Computed values

WTi2VC4 (C2/m, no. 12), (010) facet, 4.5 Å slab by HSE06 -> density of states within about 0.2 eV of the Fermi level 0.269 states/eV per atom
YNiSn (P31m), As substituting for Sn, 1 in 9 by MACE-MPA-0 (machine-learned potential) -> substitution energy -0.28 eV
Nb2Se (P4/nmm), sheet, 1 layer by rev-vdW-DF2 -> work function 4.17 eV
Li3TaO4 (C2/m, no. 12), neutral O monovacancy (VO) (next to 5 Li and 1 Ta), 48-atom supercell, elemental reference states by MACE-MPA-0 (machine-learned potential) -> formation energy 5.36 eV
Pt2Ag5 (C2/m), (001) surface, 12.4 Å film by vdW-DF2 (remark: doubtful: it includes the strain energy of another functional's geometry) -> surface energy 0.66 J/m²
Cu2HfS2Se (C2/m), (001) surface, 13.3 Å film by HSE06 -> electron affinity 3.50 eV
Cd2Sn2AsSb3 (C2), Bi substituting for Cd, 1 in 8 by SOGGA -> calculated gap between filled and empty levels 0.000 eV
TiMn4Sn (F-43m, no. 216), neutral antisite Sn on the Ti sublattice (SnTi), cell size N_atoms = 24 by PBEsol -> mean outward shift of the defect site's first shell of neighbours 0.026 Å, largest shift of a host atom 0.078 Å
15R-SiC, Te substituting for Si (TeSi) (site 4 of 5), substitution level 1/35 by PET-OMat-S+D3(BJ) (machine-learned potential) -> substitution energy 5.01 eV
Ni3C (P6_322, no. 182), neutral antisite C on the Ni sublattice (CNi), cell size N_atoms = 24 by r2SCAN -> density of states within about 0.4 eV of the Fermi level 0.643 states/eV per atom
InGaSSe (C2/m, no. 12), Al substituting for Ga (AlGa), substitution level 1/6 by rVV10 -> substitution energy -0.64 eV
BaSr, (001) film, about 10 Å thick, with La for the outermost Sr by HSE06 -> work function 2.25 eV
Ti3Pd2PtGe2Si (Amm2, no. 38) by r2SCAN -> calculated band gap 0.00 eV
CoPd9Cu2 (P4/mmm, no. 123), neutral H interstitial (H_i), cell size N_atoms = 48 by PBEsol (remark: not the ground state; doubtful) -> net spin moment of the cell 12.82 μB
CaLa2HfO6 (P2_1/c, no. 14), (010) facet, 6.0 Å slab by BEEF-vdW (remark: doubtful: it includes the strain energy of another functional's geometry) -> surface energy 1.03 J/m²
Ba2MnO3 (C2/c, no. 15), S substituting for O (SO) (site 2 of 4), substitution level 1/12 by HSE06 (remark: not the ground state) -> lattice constant a 6.106 Å, lattice constant b 11.68 Å, lattice constant c 12.80 Å, mean distance from the doped site to its nearest neighbour 2.398 Å, change in volume per atom 5.453 %